Crystal; Case; Theory; Remark; ¹⁷O C_Q [MHz]
amorphous InGaZnO4; "O atom (bonded to 1 In, 1 Ga and 1 Zn; 3.45 Å from the defect) at an O vacancy (charge +2; the missing O was bonded to 1 In and 3 Zn; nearest metals Zn at 2.0 Å, Zn at 2.1 Å, In at 2.3 Å, Zn at 2.6 Å and In at 3.2 Å)"; HSE06 on r²SCAN geometries; "such values missed their lab check; a learned potential made the glass; the sign means little, as η is near 1"; -3.05